Simulation summary

L12 Ni3Si, uniaxial [110] strain of +2% by GGA-PBEsol -> N(E) within ~0.2 eV of EF 0.554 states/eV per atom, mean Fermi speed 1.521 10⁵ m/s, total energy per atom referenced to zero strain 3.748 meV per atom, stress along the uniaxial loading direction (positive for tension) 5.653 GPa
HgS2Sn (R3m, No. 160) by GGA-PBEsol -> orientationally averaged effective hole mass (harmonic average) 0.678 m₀, Hill-averaged shear modulus GH 12.81 GPa, Young's modulus E in the Hill approximation 34.92 GPa, Poisson's ratio (Hill) 0.363, longitudinal sound velocity vl (polycrystalline) 3.085 km s⁻¹